Computed values

crystal  space group  system  theory  remark  result  experiment
titanium iron germanide (Ti16Fe15Ge)  Fm-3m, cubic  -  r²SCAN  -  volume per atom 14 Å^3/atom  -
calcium magnesium arsenide (CaMg2As2)  P-3m1, trigonal  Li replacing Mg  a hydrogen-like model (on r²SCAN's band mass)  a hydrogen-like estimate  energy separation between the deepest defect level and the nearest band edge 0.03 eV; depth of the impurity acceptor level above the top of the valence band 0.03 eV  -
gallium aluminum nitride (Ga2AlN3)  Imm2, orthorhombic  -  r²SCAN  -  D_calc 5.21 g cm⁻³; energy above the convex hull of competing phases 12 meV atom⁻¹; E_coh 4.89 eV atom⁻¹  -
Heusler Co2ZrSn (110)  -  -  r²SCAN  -  work function φ 4.1 eV  -
intermetallic La2Ni3Zn  Fmmm, orthorhombic  -  r²SCAN  -  K0 82 GPa  -
kesterite AZTS  -  -  HSE06  -  calculated minimum direct band gap 1.69 eV; calculated band gap including spin-orbit coupling 1.68 eV; D_calc 4.71 g cm⁻³; energy above the convex hull of competing phases -18 meV atom⁻¹  density = 4.822 g/cm³ (pirquitasite, X-ray density, natural mineral)
tungsten silicide (WSi)  P2_13, cubic  (201) slab  r²SCAN  -  work function φ 4.6 eV  -
silver antimony diselenide (10-14)  R-3m, rhombohedral  -  r²SCAN  -  ionisation energy 4.3 eV  -
NaNd(CO3)2  Pmc2_1, orthorhombic  -  r²SCAN  -  volume per atom 12 Å^3/atom  -
hafnium aluminum nitride (Hf4AlN2)  Cmcm, orthorhombic  (023) slab  PBEsol  -  specific surface energy 2.1 J/m^2  -
MnGaAl2  I4/mmm  (110) surface  r²SCAN  -  specific surface energy 1.1 J/m^2  -
tetragonal iron hemiboride  -  -  r²SCAN  -  minimum swap energy ΔE_swap over pairs of unlike atoms 3.05 eV  -